Simulation summary

## InGaZnO₄ (amorphous, low density, 5.24 g/cm³), O atom (bonded to 1 In, 1 Ga and 1 Zn at 1.85 to 2.16 Å), pristine structure from quench run 7
LAK on r²SCAN geometries results
remark: such values missed their lab check; a learned potential made the glass
electric quadrupole coupling constant C_Q of the O-17 nucleus: 4.79 MHz